First-principles data

Calculations on Na$_{3}$BiS$_{4}$ [P$\bar{4}$2$_{1}$c, tetragonal] with r2SCAN+rVV10 yield a theoretical density of 3.64 g/cm^3, a ΔE vs. competing phases of 157 meV/atom and a cohesion energy of 3.08 eV/atom.